DFT results

At the DFT-HSE06 level, Al$_{3}$GaInY$_{2}$N$_{7}$ (space group Cm) shows a mixing energy relative to In$_{3}$GaAl$_{3}$N$_{7}$ and Y$_{3}$GaAl$_{3}$N$_{7}$ in the Cm structure of -0.308 meV/atom. According to DFT-HSE06, Sc$_{2}$S$_{3}$(10$\bar{1}$0) (space group R$\bar{3}$c) (film thickness 5.5 Å) has an electron affinity χ of 4.5 eV. According to r2SCAN+D3(BJ), a neutral N vacancy (V$_{N}$) (next to 4 Ta) in Ta$_{2}$MgN$_{4}$ (space group Cmcm) (42-atom supercell) (remark: doubtful) has a net magnetic moment of the simulation cell (spin only) of 0.333 Bohr magnetons and a maximum local spin moment of 0.019 Bohr magnetons. At the DFT-r2SCAN level, Y substituting for Pu in PuBi (space group Fm-3m) (1 in 16) shows a mean density of states in a window of roughly ±0.4 eV centred on E$_{F}$ of 1.223 states/eV per atom, a spin polarisation near the Fermi level of 93.47 %, a net magnetic moment of the simulation cell (spin only) of 75.17 Bohr magnetons and a maximum local spin moment of 5.163 Bohr magnetons.